DFT results

Crystal, Case, Theory, Remark, Stable charge state q for EF = EV (Ge) [e], q at EF = E_CBM of Ge [e]
interstitial H in the GeO₂/Ge(111) interface region, "2.9 Å into Ge from interface 1, 1 Ge bonds at q = +1, 1 Ge bonds at q = -1", r2SCAN, one site in one model; shallow levels aren't counted; its depth differs with its charge, 1, -1